DFT results

Task: estimate the DFT-r2SCAN result for the (001) face of HfZr2SnO8 in P2 (on: cation).
Answer: NH3 adsorption energy at a metal or metalloid cation site -1.51 eV

Task: estimate the DFT-r2SCAN result for α-trisilicon tetranitride.
Answer: shear modulus μ 145 GPa and Young's modulus 362 GPa
Experimentally, it has a Young's modulus of 310 GPa (α, ceramic). Experimentally, Si3N4 (β, P63/m) has a shear modulus of 125 GPa (ceramic, isotropic polycrystal).

Q: What does DFT-r2SCAN give for the (103) surface of BaMn2Ge2 in I4/mmm?
A: The electron work function is 3.38 eV.

Task: estimate the DFT-r2SCAN result for the (100) face of HfPtZn in Pnma.
Answer: surface energy per unit area 1.78 J m-2

Task: estimate the r2SCAN, from the Fermi surface result for CaNi3 in R-3m.
Answer: average plasma frequency 3.10 eV

Q: What does the RPA on formation and cohesion (on r2SCAN's orbitals) give for Mo2BC in Cmcm?
A: The RPA formation energy is -0.29 eV/atom and the E_coh (RPA) is 6.63 eV/atom.

Task: estimate the DFT-r2SCAN result for LaCuZn in P-62m.
Answer: average volume per atom 20.9 A^3/atom

Q: What does r2SCAN+U+rVV10 give for the (001) surface of Ba4CaCu2O6(CO3) in Amm2 (remark: may be polar)?
A: The surface energy per unit area is 0.98 J m-2.

Task: estimate the DFT-r2SCAN result for the (11-1) face of La2O2(O2) in C2/m (remark: with the H2O split).
Answer: ΔE_ads of H2O -0.87 eV

Task: estimate the DFT-HSE06 result for AuB26N27 in Cm.
Answer: calculated energy band gap 1.90 eV

Q: What does r2SCAN, against HSE06's band edges give for a phosphorus dopant on a sulfur site (P_S) in Ag2Ga2SeS3 in C2?
A: The E_A − E_V is 1.04 eV and the depth of the deepest CTL from the closest band edge is 0.99 eV.

Task: estimate the r2SCAN+rVV10 result for the (001) face of CaLu2O4 in Pnma.
Answer: ionization potential 5.71 eV

Q: What does r2SCAN+rVV10 give for the (210) surface of EuSbO4 in P21/c?
A: The surface energy per unit area is 1.43 J m-2.

Task: estimate the a learned potential, on slabs that it relaxed and DFT didn't result for La6Rh3Pd in P21/m (face: (0 0 1)).
Answer: area-weighted surface energy of the Wulff shape (MLIP-relaxed slabs, no DFT relaxation) 0.94 J m-2, area fraction of the dominant facet family in the Wulff shape (MLIP-relaxed slabs, no DFT relaxation) 22 %, flatness of the Wulff construction from slabs optimized with a machine-learned interatomic potential and not with DFT 1.246, elongation of the Wulff construction from slabs optimized with a machine learning interatomic potential but not with DFT 1.1, sphericity of the equilibrium crystal shape from slabs relaxed with a machine-learning potential rather than DFT 0.94 and A({001})/A_total in the Wulff construction (slabs relaxed by MLIP only, not DFT) 3 %

Task: estimate the r2SCAN+rVV10 result for NaGaGeS4 in I-4.
Answer: bulk modulus B 29 GPa

Q: What does DFT-r2SCAN give for SrAg8In4 in I4/mmm?
A: The bulk modulus B is 71 GPa.